Calculated properties

Within ωB97M-V//r²SCAN+rVV10, the etch step (*Si)SiCl3 + HF(g) + H2O(g) → *SiH + H2O(g) + SiCl3F(g) (HF breaking the last Si-Si back bond, with H2O as the proton's relay) on Si(111) with one H on each top Si atom (1.15 nm² cell) (remark: r2SCAN+rVV10 missed its lab check on barriers; a higher saddle may lie on the way; the saddle covers only a later part of the step; the saddle covers only part of the step) is found to have a reverse activation energy from the adsorbed products of 2.84 eV.